Computed values

Compound & Symmetry & System & Theory & Remark & Result \\
\hline
α-zinc phosphide & - & under uniaxial strain of +1.6% in the [100] direction, other dimensions fixed & PBE & - & mean distance to the nearest neighbour 2.374 Å; shortest distance from Zn to its first shell of neighbours 2.337 Å; longest distance from Zn to its first shell of neighbours 2.638 Å \\
InS & - & sheet, -0.75% uniaxial strain in its plane, at right angles to a shortest lattice vector & PBE & - & lowest optical phonon at the zone centre (negative if imaginary) 43.77 cm⁻¹ \\
Pt$_3$SSe$_5$ & - & free-standing 2D crystal & revTPSS & doubtful & electron affinity 4.2 eV \\
ordered Sc$_{0.5}$Al$_{0.5}$YN$_2$ & #65 & - & PBEsol & - & volume 12 Å³/atom \\